Simulation summary

Within GGA-PBEsol, a neutral Se-on-Pt antisite in PtSeTe in P21/m (24-atom cell) is found to have a D(E) averaged from about 0.4 eV below to about 0.4 eV above EF of 0.347 states/eV per atom.
Within r²SCAN+rVV10, the neutral Cu(Bi) defect (8-fold site) in Bi₃CuTi₂ in P4̄m2, tetragonal (supercell size: 24 atoms) is found to have a D(E) averaged from about 0.4 eV below to about 0.4 eV above EF of 0.775 states/eV per atom.
The Na(Si) defect in hexagonal tantalum disilicide (x_Na = 16.7%) was studied in GGA-PBEsol, where its D(E) averaged from about 0.4 eV below to about 0.4 eV above EF equals 0.470 states/eV per atom.
Within HSE06+D3(BJ), the neutral V(Se) defect (6-fold site) in P₂Se₄Zr₅ in C2/m, monoclinic (supercell size: 33 atoms) is found to have a D(E) averaged from about 0.4 eV below to about 0.4 eV above EF of 0.359 states/eV per atom.
Within LAK, BCuSe₂ in C2/m, monoclinic is found to have a D(E) averaged from about 0.4 eV below to about 0.4 eV above EF of 0.191 states/eV per atom.
Within r²SCAN, the Al(Mg) defect in CaMg₂Rh in Pnma, orthorhombic (1/16 substitution) is found to have a D(E) averaged from about 0.4 eV below to about 0.4 eV above EF of 0.472 states/eV per atom.
Within r²SCAN, TaNbAsP in P1 is found to have a D(E) averaged from about 0.4 eV below to about 0.4 eV above EF of 0.199 states/eV per atom.
Pt substituting for Ag (next to 8 Ca) in Ca6IrAg5 in C2/m (1 in 15) was studied in GGA-PBEsol, where its D(E) averaged from about 0.4 eV below to about 0.4 eV above EF equals 0.534 states/eV per atom.
Within GGA-PBEsol, a vanadium substitutional on tungsten in Mo₄Nb₃W in P4/mmm, tetragonal (1/4 substitution) is found to have a D(E) averaged from about 0.4 eV below to about 0.4 eV above EF of 0.600 states/eV per atom.
The Co(Pd) defect in a sheet of FeO₆Pd₂ (1/8 substitution) was studied in r²SCAN+rVV10 (remark: doubtful: the cells may be in different spin or electronic states, so their differences needn't come from the stated change), where its D(E) averaged from about 0.4 eV below to about 0.4 eV above EF equals 0.221 states/eV per atom, its electron spin polarization in an energy window around EF equals -91.42 %, its total spin magnetic moment of the cell equals 9 Bohr magnetons and its maximum spin magnetic moment on a single atom equals 2.225 Bohr magnetons.
Within r²SCAN, a neutral N interstitial in D019 WIr3 in P63/mmc (24-atom cell) is found to have a D(E) averaged from about 0.4 eV below to about 0.4 eV above EF of 0.573 states/eV per atom.
Within r²SCAN+SOC, the neutral Nᵢ defect in HfN₄Ti₅V₂ in Pm, monoclinic (supercell size: 36 atoms) is found to have a D(E) averaged from about 0.4 eV below to about 0.4 eV above EF of 0.518 states/eV per atom.